When GaIn₁₅Sc₁₆S₄₈ [P1] is calculated with HSE06+D3, the net magnetic moment μ is 0.00 μ_B/atom. When TiHf₂O₆ [C2/m] is calculated with r2SCAN+U, the net magnetic moment μ is 0.00 μ_B/atom. We ran r2SCAN on layered Li2MnO3 [C2/m] and found that its net magnetic moment μ is 0.00 μ_B/atom. We ran r2SCAN+rVV10 on Pb₃B₂O₆ [P-1] and found that its net magnetic moment μ is 0.00 μ_B/atom. We ran r2SCANh on PdCuAsSe₂ [P2₁/c] and found that its net magnetic moment μ is 0.00 μ_B/atom. We ran r2SCAN on PtBa₄ [P2/m] (remark: the magnetic order is undecided) and found that its net magnetic moment μ is 0.08 μ_B/atom. When InAsTe₃ [P2₁/c] is calculated with r2SCAN+rVV10, the net magnetic moment μ is 0.00 μ_B/atom. When Ho2Te3 [Fddd] is calculated with r2SCAN+rVV10 (remark: 4f moments left out), the net magnetic moment μ is 0.00 μ_B/atom. When NaYPO₄F [C2/m] is calculated with r2SCAN, the net magnetic moment μ is 0.00 μ_B/atom. When Sr3La4O9 [Cc] is calculated with HSE06, the net magnetic moment μ is 0.00 μ_B/atom. We ran r2SCAN on MgAs₂O₄ [P4₂/mbc] and found that its net magnetic moment μ is 0.00 μ_B/atom. When Pd2As [Cmc21] is calculated with r2SCAN, the net magnetic moment μ is 0.00 μ_B/atom. When Y8MnSc23O48 [P1] is calculated with r2SCAN (remark: the magnetic order is undecided), the net magnetic moment μ is 0.05 μ_B/atom. We ran r2SCAN on NiBiO₄ [I4₁md] and found that its net magnetic moment μ is 0.17 μ_B/atom. We ran r2SCAN on Ti₁₀GeSb₆ [P-31m] and found that its net magnetic moment μ is 0.00 μ_B/atom. When Cu₃GeS₄ [I-42m] is calculated with r2SCAN, the net magnetic moment μ is 0.00 μ_B/atom.